Task: estimate the vdW-DF-cx result for VSe5 (space group Cmcm) (no spin) (remark: doubtful).
Answer: average DOS within approximately ±0.4 eV of the Fermi level 0.474 states/eV per atom

Task: estimate the HSEsol result for K2ZrTaO6 (space group Fm-3m) (remark: without LO-TO splitting).
Answer: highest-frequency Γ mode without LO–TO splitting 894 cm⁻¹